First-principles data

[DFT-PBEsol] c-indium oxide, Pt-for-In substitution, +1 charge state, on the S6 indium site: distance between Pt and its 6 nearest O neighbours = 2.03 angstrom, harmonic platinum–oxygen stretch constant for the 6 closest oxygen atoms = 9.9 eV/Å²